First-principles data

| Formula | Symmetry | Functional | Result |
|---|---|---|---|
| KBa3NbO6 | R-3c | r2SCAN meta-GGA | energy spacing of the two uppermost valence bands 0.00 eV |
| MnIBr2 | Cm | r2SCAN+U+rVV10 | ρλ along the worst axis 181 ×10⁻¹⁶ Ω m²; degree of spin polarization of the current 100 % |
| intermetallic TiMo2Ga2 | P4/mbm | r2SCAN meta-GGA | Ti-3d N(EF) per eV per Ti atom 0.58; Mo-4d N(EF) per eV per Mo atom 0.57; Ga-4s N(EF) per eV per Ga atom 0.002; Ga-4p N(EF) per eV per Ga atom 0.033 |
| yttrium copper sulfide (YCuS2) | P21/c | r2SCAN meta-GGA | conduction-band density-of-states effective mass 0.52 m0; CB effective density of states at 300 K 9.5e+18 cm^-3; energy separation to the next conduction band 0.85 eV; hole mass 0.85 m0; mdh* 1.1 m0; valence-band effective DOS at 300 K 2.9e+19 cm^-3 |
| NaAu(IO3)4 | P1 | r2SCAN meta-GGA | effective mass mn* for electrons 6° away from the c axis 2.1 m0; me* at 15° from [110] 9.8 m0; me* at 15° from [1−10] 32 m0 |
| Sb6O5F8 | P1 | r2SCAN+rVV10 | C11 67.5 GPa; C12 14.9 GPa; C13 13.4 GPa; C22 19.3 GPa; C23 10.6 GPa; C33 28.1 GPa |
| Li4EuN2 | I41/amd | HSE06 hybrid DFT | computed smallest valence-to-conduction band separation at the same k-point 0.69 eV |
| intermetallic TaMnRu2 | P4/mmm | r2SCAN meta-GGA | mean Bader basin volume V_Bader of Ta 12.7 Å3; mean Bader basin volume V_Bader of Mn 10.9 Å3; mean Bader basin volume V_Bader of Ru 17.9 Å3 |
| potassium sodium magnesium fluoride (K2NaMgF6) | Fm-3m | r2SCAN meta-GGA | mean Bader basin volume V_Bader of K 19.1 Å3; mean Bader basin volume V_Bader of Na 7.2 Å3; mean Bader basin volume V_Bader of Mg 4.2 Å3; mean Bader basin volume V_Bader of F 15.5 Å3 |
| intermetallic TiVRuSn | F-43m | r2SCAN meta-GGA | ε″ (interband, 0.5 eV) 0.00; ε″ (interband, 0.75 eV) 0.01; ε″ (interband, 1 eV) 0.75; ε″ (interband, 1.25 eV) 2.0; ε″ (interband, 1.5 eV) 7.7; ε″ (interband, 2 eV) 23 |
| strontium vanadium nitride (Sr3VN3) | Cmcm | r2SCAN meta-GGA | rigidity modulus 41.0 GPa; Young's modulus 104 GPa; Poisson's ratio (μ) 0.27; density 4.52 g/cm^3; B 76.9 GPa; universal elastic anisotropy index 0.07 |
| ZrAsH | P-6m2 | r2SCAN meta-GGA | Zr–H nearest-neighbor distance 2.10 Å; Zr–As nearest-neighbor distance 2.78 Å |
| copper aluminum telluride (CuAl5Te8) | P-42m | r2SCAN+rVV10 | computed spin-orbit-corrected direct band-gap energy 1.14 eV |
| LaSbTe | Pnma | HSE06 hybrid DFT | computed Eg 0.0 eV |
| Sn5AsTe4 | I4 | r2SCAN+rVV10 | atomic volume 30 A^3/atom |
| intermetallic YMg16Al12 | I-43m | r2SCAN meta-GGA | ε″ (interband, 3 eV) 9.0; ε″ (interband, 5 eV) 1.7 |